We ran LAK ΔSCF on r2SCAN geometries on a Si atom (bonded to 3 O at 1.63 to 1.66 Å and 1 Si at 2.51 Å; 1.4 Å from the defect's centre; 4.8 Å into the amorphous SiO2 from the electrode's outer plane) at an O vacancy (3.8 Å into the amorphous SiO2 from the electrode's outer plane) in a stack of sandwich of non-crystalline SiO2 between ruthenium (0001) slabs enriched in oxygen by 1.1 atoms per nm² (remark: atoms' shifts narrowly missed their lab check; one small model of the interface; the oxide's binding energies are probably too high) and found that its Fermi-level-referenced Si 2p binding energy (calibrated with one measured line) is 102.77 eV.